Calculated properties

dried amorphous SiO2, with strained, exposed Si and 1.4 free OH per nm², reaction O-H* + HfCl4 → O-HfCl3* + HCl (first ligand exchange), surface cell area 1.45 nm² by r2SCAN+rVV10 (remark: one patch of a glass that a learned potential made) → ZPE contribution to the surface reaction barrier E$_{a}$, referenced to the adsorbed reactant -0.14 eV, ΔZPE of the transition state relative to the separated reactants -0.12 eV, zero-point vibrational contribution to ΔE$_{ads}$ in the pre-reaction state 0.02 eV, difference in zero-point energy between the separated products and the separated reactants (products minus reactants) -0.12 eV
F-Si(100) surface (2×1, 1 F on each dimer atom), etch step F2(g) → F (on a further Si) + F (on a further Si and its neighbour Si), with the surface's Si-Si parted (the first reaction of F2 near the C-Si dimer bond of (*Si)2(*SiF)CF; C in place of the reacting Si atom), 1.18 nm² supercell by r2SCAN+rVV10 → zero-point contribution to the activation barrier measured from the adsorbed reactant -0.03 eV, ZPE(TS) − ZPE(separated reactants) 0.00 eV, vibrational zero-point correction to ΔE$_{ads}$ of the unreacted molecule 0.03 eV, ZPE(product) − ZPE(separated reactants) 0.05 eV
otherwise clean Si(001)-2×1, reaction F* + H* → HF(g) (recombinative desorption) at the two atoms of one dimer (Si-F and Ge-H), 2.36 nm² surface cell by r2SCAN+rVV10 → zero-point correction to the activation barrier -0.07 eV, zero-point correction to the reaction energy (to the separated products) -0.04 eV
pristine Ir(111) surface, reaction OH* → O* + H* (ligand's decomposition on a metal; following H2O → OH* + H), surface cell area 1.02 nm² by r2SCAN+rVV10 → ΔZPE‡ -0.18 eV, zero-point correction to ΔE$_{rxn}$ -0.10 eV
clean α-MoO$_{3}$(010), ligand transfer O* + Hacac → O-H* + acac*, which hands acac to a top Mo atom (originally bonded to 6 O), surface unit cell of 1.29 nm² by r2SCAN+rVV10 (remark: the slab may be too thin) → zero-point energy contribution to the activation energy from the adsorbed state -0.08 eV, zero-point correction to the apparent activation barrier, measured from the separated reactants -0.07 eV, change in zero-point energy on adsorption, before reaction 0 eV, ZPE(product) − ZPE(separated reactants) 0.00 eV
adsorbate-free Si(001)-(2×1), reaction SiH3CH3(g) → SiH2CH3* + H* (dissociative adsorption; SiH2CH3 goes to the Sb atom and H to the Si atom) at the two atoms of one dimer (bare Si and bare Sb), surface cell area 2.36 nm² by r2SCAN+rVV10 → ZPE contribution to the surface reaction barrier E$_{a}$, referenced to the adsorbed reactant -0.02 eV, ΔZPE of the transition state relative to the separated reactants 0.00 eV, zero-point vibrational contribution to ΔE$_{ads}$ in the pre-reaction state 0.02 eV, ZPE contribution to the overall reaction energy, from the separated reactants to the product 0.03 eV
β-Si3N4(0001) with 6.0 NH2 and 6.0 NH per nm², reaction N-Ta(NtBu)(NEt2)2* + NH3 → N-Ta(NtBu)(NH2)(NEt2)* + HNEt2 (co-reactant's ligand exchange; following N-H* + Ta(NtBu)(NEt2)3 → N-Ta(NtBu)(NEt2)2* + HNEt2; the grafted Ta is bonded to one NH of the surface), 1.50 nm² cell by r2SCAN+rVV10 → ZPE contribution to the surface reaction barrier E$_{a}$, referenced to the adsorbed reactant -0.17 eV, ΔZPE of the transition state relative to the separated reactants -0.04 eV, zero-point vibrational contribution to ΔE$_{ads}$ in the pre-reaction state 0.13 eV, difference in zero-point energy between the separated products and the separated reactants (products minus reactants) 0.05 eV
hydroxylated anatase TiO$_{2}$(001) (4.7 terminal OH nm⁻²), reaction O-H* + ZnEt2 → O-ZnEt* + C2H6 (first ligand exchange), surface cell area 1.28 nm² by r2SCAN+rVV10 → ZPE contribution to the surface reaction barrier E$_{a}$, referenced to the adsorbed reactant -0.12 eV, ΔZPE of the transition state relative to the separated reactants -0.11 eV, zero-point vibrational contribution to ΔE$_{ads}$ in the pre-reaction state 0.01 eV, difference in zero-point energy between the separated products and the separated reactants (products minus reactants) 0.00 eV
Ge(001)-(2×1):Cl surface, apart from the reacting sites, reaction Ge2H6(g) → GeH3* + GeH3* (dissociative adsorption) at the two atoms of one dimer (bare Ge and bare Ge), surface cell area 2.56 nm² by r2SCAN+rVV10 → ZPE contribution to the surface reaction barrier E$_{a}$, referenced to the adsorbed reactant -0.06 eV, ΔZPE of the transition state relative to the separated reactants -0.05 eV, zero-point vibrational contribution to ΔE$_{ads}$ in the pre-reaction state 0.00 eV, ZPE contribution to the overall reaction energy, from the separated reactants to the product 0.05 eV
hydroxylated m-HfO$_{2}$(-111) with 2.3 terminal and 2.3 bridging OH groups per nm², reaction O-H* + Ir(acac)3 → O-Ir(acac)2* + Hacac (first ligand exchange), surface cell area 1.31 nm² by r2SCAN+rVV10 (remark: crowded by its periodic images) → ZPE contribution to the surface reaction barrier E$_{a}$, referenced to the adsorbed reactant -0.01 eV
Mo(110) with 3.6 F per nm² on its terrace, etch step *MoF3 + *F → MoF4(g) (the Mo is an adatom, and takes F from the terrace), 1.12 nm² cell by r2SCAN+rVV10 (remark: a structure isn't fully relaxed) → zero-point energy correction to the barrier height -0.01 eV
fluorinated wurtzite ZnO(10-10), with 11.9 F per nm², ligand transfer F* + SiBr4 → Br* + SiFBr3, which hands Br to a top Zn atom (originally bonded to 4 F and 1 O), 1.34 nm² cell by r2SCAN+rVV10 (remark: the surface is metastable, as it has a lower form) → zero-point energy contribution to the activation energy from the adsorbed state 0.01 eV, zero-point correction to the apparent activation barrier, measured from the separated reactants 0.01 eV, change in zero-point energy on adsorption, before reaction 0.01 eV, reaction ZPE change, ΔZPE_rxn (separated products minus separated reactants) 0.01 eV